We ran r2SCAN+rVV10 on one CO2 molecule in GeSe2 glass (at one cell's bottleneck, centred 2.28 Å from the nearest atom of the undisturbed glass, closest contact O to Se 3.00 Å, at the transition state) (remark: a learned potential made the glass) and found that its 7th highest guest harmonic frequency in the frozen-host approximation is 130 cm-1 and its 8th highest guest harmonic frequency in the frozen-host approximation is 100 cm-1.